First-principles data

Formula, Symmetry, Case, Functional, Remark, Result
indium monophosphide, F-43m, "Be on In's site at the P core of the 90° Shockley partial, Burgers vector 1/6⟨112⟩, line along ⟨110⟩, glide plane (111), core structure: glide set, with the double-period reconstruction, one defect per 16.7 Å of line", HSE06 on r2SCAN geometries, "the same calculation in r2SCAN missed its lab check in Si; includes the potential of a charged line, which depends on the cell", "segregation energy to the dislocation for charge state -1, sign chosen so that positive means attraction 0.53 eV"
carborundum, F-43m, "C vacancy at the C core of the Lomer edge dislocation, Burgers vector 1/2⟨110⟩, line along ⟨110⟩, glide plane (001), core structure: 5/7 ring, one defect per 12.3 Å of line", r²SCAN, this method missed its lab check in Si; the crystal between the cell's cores is strongly sheared, "defect–dislocation binding energy at EF = EV + 0.34 eV, positive for attraction 1.40 eV; defect–dislocation binding energy at EF = EV + 1.66 eV, positive for attraction 2.25 eV"
aluminium, Fm-3m, "Co on Al's site at the 1/2⟨110⟩ edge dislocation, slip vector 1/2⟨110⟩ on (111), line sense along ⟨112⟩, one defect per 9.8 Å of dislocation length", RPBE on PBEsol geometries, the same calculation in r2SCAN missed its lab check, binding energy to the dislocation (positive = attractive) 0.34 eV
Si, Fd-3m, "interstitial W at the Frank partial of interstitial type, Burgers vector 1/3⟨111⟩, line along ⟨110⟩, fault plane (111), core structure: 5/7 ring, with every atom fourfold, one defect per 15.4 Å of line", r²SCAN, this method missed its lab check, "defect–dislocation binding energy at EF = EV + 0.16 eV, positive for attraction 1.22 eV; defect–dislocation binding energy at EF = EV + 0.42 eV, positive for attraction 1.22 eV"
gallium mononitride, P63mc, "interstitial Ni at the threading mixed (a+c) dislocation, 1/3⟨11-23⟩(1-100) slip system, dislocation line along [0001], lowest-energy core configuration found, 1 defect per 10.4 Å of dislocation length", r²SCAN, "this method missed its lab check in Si; the core shifts or is rebuilt, so it depends on the defects' spacing; may not be converged with the cell's size; the clean core glided as it trapped holes", "defect–dislocation binding energy at EF = EV + 0.5 eV, positive for attraction 4.24 eV; defect–dislocation binding energy at EF = EV + 1.99 eV, positive for attraction 4.60 eV"
Ir, Fm-3m, "Os on Ir's site at the 1/2⟨110⟩ 60° dislocation, Burgers vector 1/2⟨110⟩, line along ⟨110⟩, glide plane (111), one defect per 8.1 Å of line", RPBE on PBEsol geometries, the same calculation in r2SCAN missed its lab check in other metals, binding energy to the dislocation (positive = attractive) 0.04 eV
W, Im-3m, "Ta on W's site at the 1/2⟨111⟩ screw dislocation, Burgers vector 1/2⟨111⟩, line along ⟨111⟩, one defect per 8.2 Å of line", RPBE on PBEsol geometries, "the same calculation in r2SCAN missed its lab check; only the best place tried, as it's hardly bound or is repelled", binding energy to the dislocation (positive = attractive) 0.00 eV
Ru, P63/mmc, "interstitial S at the prismatic ⟨a⟩ edge dislocation, Burgers vector 1/3⟨11-20⟩, line along [0001], glide plane (1-100), one defect per 8.5 Å of line", PBEsol, the same calculation in r2SCAN missed its lab check in other metals, binding energy to the dislocation (positive = attractive) 5.03 eV